DFT results

formula	space group	case	functional	remark	result
Cs2PoI6	Fm-3m	Hf substituting for Po, 1 in 4	DFT-r2SCAN	-	ΔE_sub -4.04 eV
Sr2CoGe2O7	P-421m	Sb substituting for Co, 1 in 4	DFT-HSE06	doubtful: it includes the strain energy of another functional's geometry	ΔE_sub 4.42 eV
Ni2Si(100) slab	P4/nmm	t_film = 5.1 Å	MACE-MPA-0 (machine-learned potential)	-	surface energy 1.86 J/m^2
UMoC2(001) slab	Pnma	t_film = 11.0 Å	LDA+SOC	-	mean density of states in a window of roughly ±0.2 eV centred on E_F 1.352 states/eV per atom
In3GaPAs3(010) slab	Cm	t_film = 4.2 Å	DFT-HSE06	-	computed VBM–CBM gap 2.29 eV
Ag2CuAlSe4	I-4	-	DFT-r2SCAN	-	lattice parameter a 5.833 Å; unit-cell parameter c 11.17 Å
NaAgC2	P4/mmm	-	DFT-r2SCAN	-	mean atomic volume 18.4 A^3/atom
Ca2RhAl(11-20) slab	R3m	t_film = 4.2 Å	MVS	-	E_vac − E_F 2.74 eV